DFT results

* amorphous HfO2 with 6.7 F per nm², surface O atom (bonded to 3 Hf, and to C of the adsorbate; 3.0 Å below the adsorbate-free surface's top heavy atom) beside intact adsorbed hexafluoroacetylacetone (enol), coverage 0.84 per nm²: r2SCAN ΔSCF on r2SCAN+rVV10 geometries (remark: its lab check passed, but had no case like this; one small patch, and a learned potential made the glass; the surface is metastable, as it has a lower form; a bond of the surface opens) EB(O 1s) (adsorbate-free surface E_vac = 0, calibrated to one experimental line) 537.39 eV, O 1s core-level shift with respect to the substrate line 1.76 eV, O 1s initial-state shift vs. the substrate line 1.38 eV, final-state contribution to the O 1s core-level shift relative to the substrate peak 0.38 eV